Simulation summary

Within r2SCAN meta-GGA, CoMgSi(001) (space group P4/nmm, tetragonal) (without spin polarization) is found to have a vacuum work function of 3.36 eV.

The (0001) surface of Pd2Te3S (space group P-3m1) was studied in r²SCAN+rVV10, where its vacuum work function equals 6.14 eV.

Within r2SCAN meta-GGA, NiSc(211) (space group Pnma, orthorhombic) (without spin polarization) is found to have a vacuum work function of 3.46 eV.

TlCu₆Ni₃₀Ta₆Te₆(001) (space group Cmmm, orthorhombic) (without spin polarization) was studied in r²SCAN+rVV10, where its vacuum work function equals 3.49 eV.

Within DFT (PBEsol), NiAs-type SnPt(202̄1) (space group P6₃/mmc, hexagonal) is found to have a vacuum work function of 4.55 eV.

Within r2SCAN meta-GGA, GaMo₅(011̄1) (space group P3̄m1, trigonal) is found to have a vacuum work function of 4.14 eV.

Within r2SCAN meta-GGA, Mn₇Cr₂Si₂B₉(010) (space group Cmcm, orthorhombic) is found to have a vacuum work function of 4.12 eV.

Ir₂RuZr(101) (space group P4/mmm, tetragonal) was studied in r2SCAN meta-GGA, where its vacuum work function equals 4.26 eV.

Zn₄Ag₃(123̄0) (space group P6₃/m, hexagonal) was studied in r2SCAN meta-GGA, where its vacuum work function equals 4.43 eV.

Within r2SCAN meta-GGA, Ta₁₅C₁₄(130) (space group Immm, orthorhombic) is found to have a vacuum work function of 3.56 eV.

BiGe₁₆Te₁₅(0001) (space group R3̄m, rhombohedral) was studied in r²SCAN+rVV10, where its vacuum work function equals 4.54 eV.

Within r2SCAN meta-GGA, the (113) surface of PaPt5Si (space group P4/mmm) is found to have a vacuum work function of 4.63 eV.